Relaxed structures from a DFT study of SiH3SiH2 adsorbed on Si-terminated NbSi2(10-12) precovered with 9.1 Cl per nm²

They can include metastable forms and reference structures, such as a clean host or a free molecule. Learned potentials proposed many of the starting structures, and made any amorphous part.

A slab (Cl14H5Nb27Si62), relaxed in rev-vdW-DF2 with the first 45 atoms held:
108
Lattice="14.3393 0 0 -4.658 10.7008 0 0 0 25" pbc="T T F"
Si 10.837 1.617 6
Si 6.56 2.243 6.037
Si -0.275 5.184 6
Si 9.787 5.81 6.037
Si 2.952 8.751 6
Si -1.325 9.377 6.037
Si 13.782 0.504 6.487
Si 2.67 4.071 6.487
Si 5.897 7.638 6.487
Nb 8.364 0.541 6.881
Si 4.105 1.081 6.863
Nb 11.592 4.108 6.881
Si 7.332 4.648 6.863
Nb 0.479 7.674 6.881
Si 10.559 8.215 6.863
Nb 0.284 2.986 7.313
Nb 3.511 6.553 7.313
Nb 6.738 10.12 7.313
Nb 1.702 0.082 7.744
Nb 4.929 3.648 7.744
Nb 8.156 7.215 7.744
Si 9.119 3.031 7.763
Si -1.993 6.598 7.763
Si 1.234 10.165 7.763
Si 12.238 1.901 8.138
Si 1.126 5.468 8.138
Si 4.353 9.035 8.138
Si 6.803 2.023 8.588
Si 2.526 2.649 8.626
Si 10.03 5.59 8.588
Si 5.753 6.216 8.626
Si -1.082 9.157 8.588
Si 8.981 9.783 8.626
Si 9.748 0.911 9.076
Si -1.364 4.478 9.076
Si 1.863 8.045 9.076
Nb 4.331 0.947 9.47
Si 0.071 1.487 9.451
Nb 7.558 4.514 9.47
Si 3.298 5.054 9.451
Nb 10.785 8.081 9.47
Si 6.525 8.621 9.451
Nb 10.589 3.393 9.901
Nb -0.523 6.96 9.901
Nb 2.704 10.526 9.901
Nb 12.004 0.486 10.272
Nb 0.889 4.06 10.306
Si 8.328 7.017 10.313
Nb 4.131 7.579 10.279
Si 5.073 3.448 10.374
Si -2.778 10.626 10.369
Si 8.216 2.281 10.666
Si 11.422 5.836 10.714
Si 0.315 9.434 10.7
Si 12.861 3.116 11.247
Si 6.015 5.974 11.242
Si 1.73 6.631 11.189
Si 4.961 10.205 11.219
Si 9.209 9.576 11.251
Si 2.629 2.481 11.416
Si -2.138 8.473 11.587
Si 5.677 1.316 11.69
Si 8.943 4.956 11.743
Nb 0.249 1.367 12.035
Nb 3.573 5.01 11.98
Si -0.759 5.432 12.019
Nb 6.768 8.509 12
Si 10.49 1.823 12.065
Si 2.478 9.024 12.121
Nb 9.842 7.336 12.393
Nb 6.578 3.692 12.541
Nb 3.38 0.114 12.574
Si 12.274 0.249 12.809
Nb 7.959 0.889 12.787
Nb 0.05 7.957 12.808
Si 4.428 7.964 12.827
Nb 11.262 4.445 12.999
Si 1.278 5.005 13.201
Si 4.16 2.772 13.284
Si 8.991 3.149 13.307
Si 7.553 6.48 13.277
Si -3.717 9.899 13.316
Si -2.197 6.957 13.596
Si 1.141 10.214 13.679
Si 12.565 2.314 13.909
Si 0.67 2.943 14.092
Cl 3.957 6.36 14.162
Si 6.18 9.326 14.262
H 3.414 0.215 14.467
H -2.775 8.23 14.604
Si -1.381 9.148 14.645
Cl 6.76 2.137 14.672
Cl 6.659 5.192 14.74
Cl 1.007 6.592 14.829
Cl 9.171 7.104 14.87
Cl 4.602 10.696 14.863
Cl 9.715 3.853 15.147
Cl -2.048 5.542 15.265
Cl -4.432 10.178 15.314
Cl 3.776 2.938 15.362
Cl 1.487 9.965 15.77
Cl 12.094 1.662 15.883
Cl 0.668 3.045 16.167
Cl 6.571 8.689 16.18
Si -1.415 9.088 17.009
H -2.734 8.534 17.43
H -0.325 8.192 17.487
H -1.237 10.474 17.525

A slab (Cl14H5Nb27Si62), relaxed in rev-vdW-DF2 with the first 45 atoms held:
108
Lattice="14.3393 0 0 -4.658 10.7008 0 0 0 25" pbc="T T F"
Si 10.837 1.617 6
Si 6.56 2.243 6.037
Si -0.275 5.184 6
Si 9.787 5.81 6.037
Si 2.952 8.751 6
Si -1.325 9.377 6.037
Si 13.782 0.504 6.487
Si 2.67 4.071 6.487
Si 5.897 7.638 6.487
Nb 8.364 0.541 6.881
Si 4.105 1.081 6.863
Nb 11.592 4.108 6.881
Si 7.332 4.648 6.863
Nb 0.479 7.674 6.881
Si 10.559 8.215 6.863
Nb 0.284 2.986 7.313
Nb 3.511 6.553 7.313
Nb 6.738 10.12 7.313
Nb 1.702 0.082 7.744
Nb 4.929 3.648 7.744
Nb 8.156 7.215 7.744
Si 9.119 3.031 7.763
Si -1.993 6.598 7.763
Si 1.234 10.165 7.763
Si 12.238 1.901 8.138
Si 1.126 5.468 8.138
Si 4.353 9.035 8.138
Si 6.803 2.023 8.588
Si 2.526 2.649 8.626
Si 10.03 5.59 8.588
Si 5.753 6.216 8.626
Si -1.082 9.157 8.588
Si 8.981 9.783 8.626
Si 9.748 0.911 9.076
Si -1.364 4.478 9.076
Si 1.863 8.045 9.076
Nb 4.331 0.947 9.47
Si 0.071 1.487 9.451
Nb 7.558 4.514 9.47
Si 3.298 5.054 9.451
Nb 10.785 8.081 9.47
Si 6.525 8.621 9.451
Nb 10.589 3.393 9.901
Nb -0.523 6.96 9.901
Nb 2.704 10.526 9.901
Nb 12.005 0.492 10.286
Nb 0.891 4.068 10.306
Si 8.329 7.02 10.315
Nb 4.128 7.596 10.285
Si 5.085 3.437 10.369
Si -2.764 10.627 10.39
Si 8.215 2.282 10.673
Si 11.415 5.833 10.708
Si 0.321 9.418 10.694
Si 12.859 3.107 11.244
Si 6.001 5.977 11.247
Si 1.724 6.66 11.21
Si 9.194 9.571 11.236
Si 4.955 10.21 11.216
Si 2.634 2.416 11.306
Si -2.144 8.506 11.568
Si 5.682 1.279 11.716
Si 8.943 4.958 11.749
Nb 0.249 1.358 12.028
Nb 3.544 5.006 11.987
Si -0.76 5.417 11.994
Nb 6.767 8.512 12.002
Si 10.485 1.832 12.061
Si 2.448 9.05 12.124
Nb 9.851 7.348 12.413
Nb 3.394 0.097 12.633
Nb 6.574 3.7 12.557
Si 12.293 0.253 12.823
Nb 7.965 0.896 12.802
Nb 0.027 7.98 12.817
Si 4.421 8.018 12.833
Nb 11.252 4.396 12.988
Si 4.178 2.78 13.09
Si 1.255 4.992 13.184
Si 8.97 3.149 13.315
Si 7.554 6.485 13.283
Si -3.782 9.889 13.315
Si -2.206 6.83 13.45
Si 1.185 10.195 13.759
Si 12.571 2.306 13.946
Si 0.645 2.956 14.079
Cl 3.922 6.403 14.159
Si 6.207 9.334 14.269
Cl 6.727 2.173 14.706
Cl -1.406 9.084 14.674
Cl 3.446 1.642 14.804
Cl 6.635 5.213 14.752
Cl 0.945 6.593 14.814
Cl 9.336 0.068 14.868
Cl 9.163 7.072 14.868
Cl 9.723 3.811 15.161
Cl -2.104 5.614 15.245
Cl -4.349 10.108 15.347
Cl 12.213 1.691 15.949
Cl 0.861 3.106 16.149
H 2.659 8.686 16.065
Si 1.654 9.798 16.083
Cl 6.588 8.706 16.191
H 7.006 0.283 16.675
H -0.67 7.938 17.38
Si -0.051 9.274 17.616
H -1.11 10.327 17.601
H 0.6 9.27 18.963

A slab (Cl14H5Nb27Si62), relaxed in rev-vdW-DF2 with the first 45 atoms held:
108
Lattice="14.3393 0 0 -4.658 10.7008 0 0 0 25" pbc="T T F"
Si 10.837 1.617 6
Si 6.56 2.243 6.037
Si -0.275 5.184 6
Si 9.787 5.81 6.037
Si 2.952 8.751 6
Si -1.325 9.377 6.037
Si 13.782 0.504 6.487
Si 2.67 4.071 6.487
Si 5.897 7.638 6.487
Nb 8.364 0.541 6.881
Si 4.105 1.081 6.863
Nb 11.592 4.108 6.881
Si 7.332 4.648 6.863
Nb 0.479 7.674 6.881
Si 10.559 8.215 6.863
Nb 0.284 2.986 7.313
Nb 3.511 6.553 7.313
Nb 6.738 10.12 7.313
Nb 1.702 0.082 7.744
Nb 4.929 3.648 7.744
Nb 8.156 7.215 7.744
Si 9.119 3.031 7.763
Si -1.993 6.598 7.763
Si 1.234 10.165 7.763
Si 12.238 1.901 8.138
Si 1.126 5.468 8.138
Si 4.353 9.035 8.138
Si 6.803 2.023 8.588
Si 2.526 2.649 8.626
Si 10.03 5.59 8.588
Si 5.753 6.216 8.626
Si -1.082 9.157 8.588
Si 8.981 9.783 8.626
Si 9.748 0.911 9.076
Si -1.364 4.478 9.076
Si 1.863 8.045 9.076
Nb 4.331 0.947 9.47
Si 0.071 1.487 9.451
Nb 7.558 4.514 9.47
Si 3.298 5.054 9.451
Nb 10.785 8.081 9.47
Si 6.525 8.621 9.451
Nb 10.589 3.393 9.901
Nb -0.523 6.96 9.901
Nb 2.704 10.526 9.901
Nb 12.014 0.489 10.29
Nb 0.886 4.039 10.338
Si 8.32 7.017 10.313
Nb 4.126 7.581 10.293
Si 5.095 3.429 10.379
Si -2.781 10.597 10.354
Si 8.22 2.279 10.668
Si 11.39 5.847 10.706
Si 0.314 9.438 10.694
Si 2.746 2.401 11.16
Si 12.856 3.118 11.213
Si 1.774 6.68 11.164
Si 9.194 9.58 11.238
Si 4.975 10.222 11.216
Si 5.962 5.95 11.269
Si -2.153 8.483 11.589
Si 5.69 1.315 11.692
Si 8.928 4.961 11.742
Nb 0.285 1.408 11.992
Si -0.83 5.466 12.016
Nb 6.759 8.505 11.997
Si 10.537 1.83 12.101
Nb 3.494 4.91 12.065
Si 2.477 9.031 12.12
Nb 9.821 7.351 12.397
Nb 3.354 0.162 12.571
Nb 6.565 3.69 12.563
Nb 7.979 0.874 12.783
Nb 0.03 7.999 12.81
Si 12.304 0.279 12.857
Si 4.44 8.036 12.856
Nb 11.272 4.463 12.99
Si 1.213 5.519 13.151
Si 8.996 3.147 13.291
Si 7.539 6.474 13.271
Si -3.729 9.915 13.282
Si 4.121 2.704 13.444
Si 1.569 3.106 13.462
Si -2.234 6.99 13.596
Si 1.132 10.251 13.67
Si 12.754 2.422 13.809
Cl 3.98 6.373 14.18
Si 6.279 9.424 14.269
H 3.296 0.224 14.47
H -2.78 8.268 14.608
Si -1.387 9.19 14.645
Cl 6.904 2.174 14.675
Cl 6.679 5.205 14.761
Cl 9.299 0.024 14.885
Cl 1.02 6.8 14.92
Cl 9.183 7.123 14.879
Cl 9.765 3.839 15.123
Cl -2.017 5.559 15.247
Cl -4.384 10.246 15.289
Cl 1.073 3.47 15.513
Cl 4.122 2.8 15.583
Cl 1.437 10.085 15.779
Cl 12.491 1.994 15.866
Cl 6.756 8.889 16.199
Si -1.427 9.119 17.009
H -2.735 8.527 17.413
H -0.321 8.25 17.498
H -1.293 10.509 17.529

A slab (Cl14H5Nb27Si62), relaxed in rev-vdW-DF2 with the first 45 atoms held:
108
Lattice="14.3393 0 0 -4.658 10.7008 0 0 0 25" pbc="T T F"
Si 10.837 1.617 6
Si 6.56 2.243 6.037
Si -0.275 5.184 6
Si 9.787 5.81 6.037
Si 2.952 8.751 6
Si -1.325 9.377 6.037
Si 13.782 0.504 6.487
Si 2.67 4.071 6.487
Si 5.897 7.638 6.487
Nb 8.364 0.541 6.881
Si 4.105 1.081 6.863
Nb 11.592 4.108 6.881
Si 7.332 4.648 6.863
Nb 0.479 7.674 6.881
Si 10.559 8.215 6.863
Nb 0.284 2.986 7.313
Nb 3.511 6.553 7.313
Nb 6.738 10.12 7.313
Nb 1.702 0.082 7.744
Nb 4.929 3.648 7.744
Nb 8.156 7.215 7.744
Si 9.119 3.031 7.763
Si -1.993 6.598 7.763
Si 1.234 10.165 7.763
Si 12.238 1.901 8.138
Si 1.126 5.468 8.138
Si 4.353 9.035 8.138
Si 6.803 2.023 8.588
Si 2.526 2.649 8.626
Si 10.03 5.59 8.588
Si 5.753 6.216 8.626
Si -1.082 9.157 8.588
Si 8.981 9.783 8.626
Si 9.748 0.911 9.076
Si -1.364 4.478 9.076
Si 1.863 8.045 9.076
Nb 4.331 0.947 9.47
Si 0.071 1.487 9.451
Nb 7.558 4.514 9.47
Si 3.298 5.054 9.451
Nb 10.785 8.081 9.47
Si 6.525 8.621 9.451
Nb 10.589 3.393 9.901
Nb -0.523 6.96 9.901
Nb 2.704 10.526 9.901
Nb 12.005 0.49 10.273
Nb 0.891 4.066 10.313
Si 8.33 7.02 10.308
Nb 4.126 7.586 10.279
Si 5.073 3.453 10.369
Si -2.783 10.627 10.366
Si 8.221 2.282 10.664
Si 11.431 5.835 10.716
Si 0.308 9.433 10.725
Si 12.865 3.116 11.249
Si 6.008 5.981 11.232
Si 1.713 6.647 11.21
Si 4.961 10.206 11.218
Si 9.212 9.574 11.257
Si 2.632 2.469 11.391
Si -2.118 8.471 11.562
Si 5.694 1.327 11.675
Si 8.951 4.962 11.744
Nb 0.247 1.344 12.039
Nb 3.563 5.015 11.972
Si -0.766 5.454 12.049
Nb 6.771 8.512 12
Si 10.49 1.83 12.069
Si 2.478 9.049 12.14
Nb 9.861 7.343 12.407
Nb 6.583 3.706 12.531
Nb 3.389 0.126 12.564
Si 12.265 0.252 12.811
Nb 7.965 0.895 12.786
Si 4.427 7.97 12.822
Nb 0.058 7.984 12.9
Nb 11.268 4.454 12.993
Si 1.287 4.843 13.175
Si 4.158 2.78 13.269
Si 8.994 3.157 13.314
Si 7.543 6.476 13.273
Si -3.71 9.836 13.337
Si -2.255 6.99 13.622
Si 1.133 10.278 13.704
Si 12.564 2.318 13.91
Si 0.683 2.83 14.14
Cl 3.94 6.37 14.151
Si 6.175 9.332 14.261
H 3.51 0.123 14.476
Si -1.622 9.147 14.64
Cl 6.761 2.163 14.65
Cl 6.628 5.196 14.733
H -0.102 8.603 14.678
Cl 1.009 6.46 14.794
Cl 9.139 7.077 14.866
Cl 4.596 10.696 14.864
Cl 9.686 3.849 15.164
Cl -2.087 5.534 15.277
Cl 9.83 10.16 15.312
Cl 3.777 2.923 15.351
Cl 1.474 10.092 15.814
Cl 12.069 1.676 15.882
Cl 0.69 2.947 16.209
Cl 6.565 8.692 16.179
Si -1.828 9.069 16.993
H -3.04 8.278 17.345
H -0.615 8.39 17.535
H -1.928 10.463 17.512

A slab (Cl14H5Nb27Si62), relaxed in rev-vdW-DF2 with the first 45 atoms held:
108
Lattice="14.3393 0 0 -4.658 10.7008 0 0 0 25" pbc="T T F"
Si 10.837 1.617 6
Si 6.56 2.243 6.037
Si -0.275 5.184 6
Si 9.787 5.81 6.037
Si 2.952 8.751 6
Si -1.325 9.377 6.037
Si 13.782 0.504 6.487
Si 2.67 4.071 6.487
Si 5.897 7.638 6.487
Nb 8.364 0.541 6.881
Si 4.105 1.081 6.863
Nb 11.592 4.108 6.881
Si 7.332 4.648 6.863
Nb 0.479 7.674 6.881
Si 10.559 8.215 6.863
Nb 0.284 2.986 7.313
Nb 3.511 6.553 7.313
Nb 6.738 10.12 7.313
Nb 1.702 0.082 7.744
Nb 4.929 3.648 7.744
Nb 8.156 7.215 7.744
Si 9.119 3.031 7.763
Si -1.993 6.598 7.763
Si 1.234 10.165 7.763
Si 12.238 1.901 8.138
Si 1.126 5.468 8.138
Si 4.353 9.035 8.138
Si 6.803 2.023 8.588
Si 2.526 2.649 8.626
Si 10.03 5.59 8.588
Si 5.753 6.216 8.626
Si -1.082 9.157 8.588
Si 8.981 9.783 8.626
Si 9.748 0.911 9.076
Si -1.364 4.478 9.076
Si 1.863 8.045 9.076
Nb 4.331 0.947 9.47
Si 0.071 1.487 9.451
Nb 7.558 4.514 9.47
Si 3.298 5.054 9.451
Nb 10.785 8.081 9.47
Si 6.525 8.621 9.451
Nb 10.589 3.393 9.901
Nb -0.523 6.96 9.901
Nb 2.704 10.526 9.901
Nb 12.024 0.486 10.34
Si 5.085 3.47 10.329
Nb 0.894 4.077 10.347
Si 8.261 7.01 10.325
Si -2.828 10.578 10.308
Nb 4.112 7.639 10.354
Si 0.321 9.425 10.636
Si 8.207 2.276 10.721
Si 11.442 5.841 10.697
Si 9.298 9.577 11.14
Si 2.725 2.48 11.231
Si 5.956 6.015 11.244
Si 4.979 10.187 11.175
Si 12.87 3.015 11.25
Si 1.771 6.697 11.338
Si 5.788 1.326 11.649
Si 8.984 4.818 11.605
Si -2.175 8.469 11.627
Si 10.328 1.858 12.029
Nb 3.602 4.921 11.989
Si 2.37 9.087 12.033
Nb 0.323 1.242 12.076
Nb 6.831 8.53 12.118
Si -0.76 5.483 12.167
Nb 3.399 0.249 12.281
Nb 9.79 7.251 12.42
Nb 6.614 3.746 12.48
Nb -0.007 8.131 12.843
Si 12.214 0.41 12.934
Nb 8.02 0.776 12.872
Si 1.301 4.425 12.933
Nb 11.178 4.429 12.906
Si 7.53 6.212 13.17
Si 4.407 8.775 13.177
Si 4.231 2.689 13.261
Si 0.822 10.485 13.628
Si -2.219 6.839 13.67
Si 9.045 9.426 13.65
Si 9.032 3.075 13.809
Cl 1.76 0.034 14.024
H 10.138 8.19 13.961
Si 12.204 2.45 14.14
Cl 0.574 2.785 14.192
H 5.998 3.481 14.21
Si 1.139 6.34 14.275
Cl 4.351 5.539 14.479
Si 9.572 5.632 14.577
H 11.163 4.789 14.737
Si 3.239 7.333 14.737
Cl 6.649 7.674 14.685
Cl 4.783 10.411 14.736
Si 7.365 4.488 14.788
Cl 6.596 0.956 15.057
Cl 3.698 2.537 15.321
Cl 0.309 9.033 15.305
Cl -2.313 7.38 15.71
Cl 8.965 9.679 15.738
Cl 9.199 2.642 15.985
H 9.646 6.114 15.984
Cl 0.505 5.564 16.12
Cl 12.484 2.178 16.182
H 6.818 4.622 16.163
Cl 3.499 7.855 16.721

A slab (Cl14Nb27Si60), relaxed in rev-vdW-DF2 with the first 45 atoms held:
101
Lattice="14.3393 0 0 -4.658 10.7008 0 0 0 25" pbc="T T F"
Si 10.837 1.617 6
Si 6.56 2.243 6.037
Si -0.275 5.184 6
Si 9.787 5.81 6.037
Si 2.952 8.751 6
Si -1.325 9.377 6.037
Si 13.782 0.504 6.487
Si 2.67 4.071 6.487
Si 5.897 7.638 6.487
Nb 8.364 0.541 6.881
Si 4.105 1.081 6.863
Nb 11.592 4.108 6.881
Si 7.332 4.648 6.863
Nb 0.479 7.674 6.881
Si 10.559 8.215 6.863
Nb 0.284 2.986 7.313
Nb 3.511 6.553 7.313
Nb 6.738 10.12 7.313
Nb 1.702 0.082 7.744
Nb 4.929 3.648 7.744
Nb 8.156 7.215 7.744
Si 9.119 3.031 7.763
Si -1.993 6.598 7.763
Si 1.234 10.165 7.763
Si 12.238 1.901 8.138
Si 1.126 5.468 8.138
Si 4.353 9.035 8.138
Si 6.803 2.023 8.588
Si 2.526 2.649 8.626
Si 10.03 5.59 8.588
Si 5.753 6.216 8.626
Si -1.082 9.157 8.588
Si 8.981 9.783 8.626
Si 9.748 0.911 9.076
Si -1.364 4.478 9.076
Si 1.863 8.045 9.076
Nb 4.331 0.947 9.47
Si 0.071 1.487 9.451
Nb 7.558 4.514 9.47
Si 3.298 5.054 9.451
Nb 10.785 8.081 9.47
Si 6.525 8.621 9.451
Nb 10.589 3.393 9.901
Nb -0.523 6.96 9.901
Nb 2.704 10.526 9.901
Nb 12.01 0.485 10.292
Nb 0.885 4.072 10.301
Si 8.338 7.024 10.32
Nb 4.123 7.588 10.279
Si -2.784 10.606 10.345
Si 5.09 3.454 10.369
Si 8.226 2.277 10.679
Si 11.412 5.842 10.717
Si 0.315 9.424 10.685
Si 12.865 3.115 11.247
Si 5.998 5.976 11.247
Si 1.717 6.649 11.195
Si 4.956 10.207 11.22
Si 2.618 2.463 11.316
Si 9.213 9.567 11.294
Si -2.157 8.521 11.641
Si 5.708 1.335 11.676
Si 8.954 4.957 11.752
Nb 0.258 1.356 12.031
Nb 3.543 5.015 11.999
Si -0.8 5.444 11.998
Nb 6.768 8.513 12.003
Si 10.49 1.813 12.073
Si 2.467 9.044 12.13
Nb 3.409 0.194 12.414
Nb 9.868 7.338 12.44
Nb 6.596 3.708 12.559
Si 12.292 0.257 12.841
Nb 7.946 0.876 12.808
Nb 0.036 7.918 12.805
Si 4.435 8.011 12.828
Nb 11.266 4.427 13.006
Si 4.18 2.768 13.093
Si 1.229 5.124 13.188
Si 8.989 3.134 13.32
Si 7.544 6.475 13.279
Si -3.573 9.895 13.307
Si -2.188 6.935 13.586
Si 1.05 10.18 13.657
Si 12.622 2.333 13.919
Si 0.733 3.019 13.997
Cl 3.921 6.415 14.173
Si 6.236 9.391 14.272
Cl 3.501 1.482 14.73
Cl 6.724 2.14 14.709
Cl 6.631 5.199 14.757
Cl 0.94 6.661 14.868
Cl 9.148 7.074 14.873
Cl 4.577 10.667 14.897
Cl 9.725 3.778 15.175
Cl -2.085 5.497 15.252
Cl -3.733 9.9 15.41
Cl 1.247 9.889 15.738
Cl 12.358 1.689 15.926
Cl 1.016 3.12 16.063
Cl 6.758 8.87 16.191
